Simulation summary

- MgO (space group Fm3̄m), Rh dopant on a Mg site, total spin moment of 0 μB in the +1 charge state and 1 μB in the 0 charge state: hybrid DFT (HSE06) mass-weighted structural difference ΔQ = (Σ m_i ΔR_i²)^½ between charge states +1 and 0 1.55 amu^½ Å, maximum displacement of any atom between the q = +1 and q = 0 geometries 0.22 angstrom
- alpha-Al2O3 (space group R-3c), As on Al's site, net spin 0 μB at charge +2 and 1 μB at charge +1: DD-r2SCAN (remark: one charge is never the lowest (negative U)) mass-weighted structural difference ΔQ = (Σ m_i ΔR_i²)^½ between charge states +2 and +1 1.75 amu^½ Å, maximum displacement of any atom between the q = +2 and q = +1 geometries 0.20 angstrom
- wurtzite AlN (space group P6₃mc), complex of a Mg dopant on an Al site and an Al vacancy, total spin moment of 2 μB in the -2 charge state and 1 μB in the -3 charge state: HISS (remark: the pair isn't bound at some charges) mass-weighted structural difference ΔQ = (Σ m_i ΔR_i²)^½ between charge states -2 and -3 1.26 amu^½ Å, maximum displacement of any atom between the q = -2 and q = -3 geometries 0.14 angstrom
- monoclinic HfO₂ (space group P2₁/c), complex of a N dopant on an O site and a N dopant on an O site, on O bonded to 4 Hf at 2.20 Å on average and O bonded to 4 Hf at 2.20 Å on average, magnetization 0 μB per cell at charge 0 and 1 μB per cell at charge -1, not the lowest-energy form at charge 0: DFT (r2SCAN) (remark: one charge is never the lowest (negative U)) mass-weighted structural difference ΔQ = (Σ m_i ΔR_i²)^½ between charge states 0 and -1 4.94 amu^½ Å, maximum displacement of any atom between the q = 0 and q = -1 geometries 0.43 angstrom